{"compound": "Sr2MgZnN", "space_group": "P4/mmm, #123", "method": "HSE12", "average volume per atom [Å³ per atom]": 24}
{"compound": "InAu2Sb", "space_group": "Amm2", "method": "WC", "N(E) within ~0.4 eV of E_F [states/eV per atom]": 0.387}
{"compound": "Nb2Co3Ru", "space_group": "R-3m, #166", "method": "PET-OMat-S (machine-learned potential)", "average volume per atom [Å³ per atom]": 13}
{"compound": "V2CoNiSi2", "space_group": "P-6m2", "system": "1 + 1 superlattice", "method": "HSE", "remark": "doubtful: it includes the strain energy of another functional's geometry", "E_form [eV atom⁻¹]": -0.4}
{"compound": "ordered TiPdSi0.5Ge0.5", "space_group": "Pmn2_1, #31", "method": "r²SCAN", "average volume per atom [Å³ per atom]": 15}
{"compound": "ordered CrRuFeIn0.5Ga0.5", "space_group": "P-4m2, #115", "system": "superlattice, 1/1 stacking", "method": "r²SCAN", "remark": "doubtful", "average volume per atom [Å³ per atom]": 14}
{"compound": "Mg2Ga2S5", "system": "sheet, two layers, parallel, S over a deeper S", "method": "HSE06+D3", "conduction band minimum below the vacuum level [eV]": 3.6}
{"compound": "WPd2Cd", "space_group": "R-3m, #166", "method": "PET-OMAD-S (machine-learned potential)", "E_form [eV atom⁻¹]": -0.1}
{"compound": "Hf4AgHgN2", "space_group": "P-6m2, #187", "system": "superlattice, 1/1 stacking", "method": "LDA", "E_form [eV atom⁻¹]": -1.4}
{"compound": "WPtCu", "space_group": "P4/nmm, #129", "method": "r²SCAN", "lattice constant a [Å]": 2.757, "cell parameter along the c axis [Å]": 11.23, "ρ [g cm⁻³]": 17.21, "⟨d_NN⟩ [Å]": 2.631, "average bond length from Cu to its 12 closest atoms [Å]": 2.639}
{"compound": "Sr3CaAg2Sb2", "space_group": "P-4m2", "method": "HSE", "E_form [eV atom⁻¹]": -0.7}
{"compound": "ordered InSe0.5S0.5", "space_group": "Pmn2_1, #31", "system": "superlattice, 2/2 stacking", "method": "HSE", "reciprocal of the direction-averaged inverse hole effective mass [m₀]": 0.576, "median of the energy distribution of optical transitions [eV]": 4.636}
{"compound": "BaCaO4", "space_group": "Cmme", "system": "2 + 2 superlattice", "method": "GGA-PBEsol", "calculated electronic band gap [eV]": 2.2}
{"compound": "Ga4TeSeS2", "space_group": "P3m1", "system": "3 + 3 superlattice", "method": "r²SCAN+D3(BJ)", "average volume per atom [Å³ per atom]": 24}
{"compound": "AcHFI", "space_group": "R3m", "method": "r²SCAN+D3(BJ)", "reciprocal of the direction-averaged inverse hole effective mass [m₀]": 0.925}
{"compound": "Ti2ON", "space_group": "P-62m", "system": "2 + 2 superlattice", "method": "GGA-PBEsol", "N(E) within ~0.4 eV of E_F [states/eV per atom]": 0.500}
{"compound": "CoCu2", "space_group": "Cmcm, #63", "method": "GGA-PBEsol", "N(E) within ~0.4 eV of E_F [states/eV per atom]": 0.980, "spin polarization near the Fermi level [%]": -63.66, "maximum site-projected spin moment [μ_B]": 1.520}
{"compound": "BaMg3Ag2", "space_group": "P6/mmm, #191", "method": "r²SCAN", "average volume per atom [Å³ per atom]": 25}
{"compound": "ordered Ba0.5Sr0.5Se2Te", "space_group": "P-4, #81", "system": "superlattice, 1/1 stacking", "method": "HSE", "ρ [g cm⁻³]": 5.733, "⟨d_NN⟩ [Å]": 2.772, "lattice constant a [Å]": 7.475, "cell parameter along the c axis [Å]": 4.127, "average bond length from Ba to its 14 closest atoms [Å]": 3.642, "average bond length from Sr to its 14 closest atoms [Å]": 3.581}
{"compound": "Mg4PdPtCu6", "space_group": "R-3m, #166", "system": "superlattice, 2/2 stacking", "method": "vdW-DF2", "remark": "doubtful: it includes the strain energy of another functional's geometry", "E_form [eV atom⁻¹]": -0.3}
{"compound": "TaNbB4", "space_group": "P6/mmm", "system": "2 + 2 superlattice", "method": "BEEF-vdW", "compression modulus [GPa]": 297}
{"compound": "Nb2SeS", "space_group": "Pmm2", "system": "4 + 4 superlattice", "method": "r²SCAN", "E_form [eV atom⁻¹]": -0.9}
{"compound": "Hf4Ga2BC", "space_group": "R3m, #160", "system": "superlattice, 1/1 stacking", "method": "GGA-PBEsol", "E_form [eV atom⁻¹]": -0.6}
{"compound": "Rb2HfF4Br2", "space_group": "C2/m, #12", "method": "TM", "calculated electronic band gap [eV]": 5.2}
{"compound": "KScO2", "space_group": "P6_3/mmc, #194", "method": "HSE", "median of the energy distribution of optical transitions [eV]": 10.49}
{"compound": "Fe2MnPt2Ni", "space_group": "P4mm, #99", "method": "HSE", "remark": "not the ground state; doubtful: differences from other cells or methods may come from unequal k-meshes, smearings or other settings", "N(E) within ~0.4 eV of E_F [states/eV per atom]": 0.381, "spin polarization near the Fermi level [%]": -43.73}
{"compound": "LiIr2Si", "space_group": "Fm-3m, #225", "method": "LDA", "compression modulus [GPa]": 265}
{"compound": "ordered Ba0.5Sr0.5Sb2", "space_group": "P-1, #2", "system": "superlattice, 2/2 stacking", "method": "PET-OMat-S (machine-learned potential)", "E_form [eV atom⁻¹]": -0.7}
{"compound": "Ca2Pd2In", "space_group": "Immm, #71", "method": "GGA-PBEsol", "E_form [eV atom⁻¹]": -0.7}
{"compound": "TaVIr2", "space_group": "P4/mmm, #123", "system": "superlattice, 4/4 stacking", "method": "r²SCAN", "ρ [g cm⁻³]": 17.29, "⟨d_NN⟩ [Å]": 2.712, "lattice constant a [Å]": 2.815, "cell parameter along the c axis [Å]": 29.88, "average bond length from V to its 12 closest atoms [Å]": 2.710, "average bond length from Ta to its 12 closest atoms [Å]": 2.807}
{"compound": "ordered TaMo1.5W1.5", "space_group": "Pmmm, #47", "system": "superlattice, 1/1 stacking", "method": "OFR2", "remark": "doubtful: it includes the strain energy of another functional's geometry", "E_form [eV atom⁻¹]": -0.1}
{"compound": "PuGa2", "space_group": "P6/mmm, #191", "method": "r²SCAN-L", "N(E) within ~0.4 eV of E_F [states/eV per atom]": 1.099, "spin polarization near the Fermi level [%]": 49.67, "maximum site-projected spin moment [μ_B]": 5.288}